ordered TiSi0.5Sn0.5 (I-4m2, #119) by r²SCAN → volume 16.9 Å³ per atom
1T-HfS2, external pressure of 4 GPa by r²SCAN+rVV10 → volume 20.4 Å³ per atom
Sc2BiO2 (I4/mmm, #139) by HSE → volume 17.1 Å³ per atom
VCr3B2 (Fmm2, #42), under uniaxial strain of +0.8% in the [001] direction by HSE → volume 9.4 Å³ per atom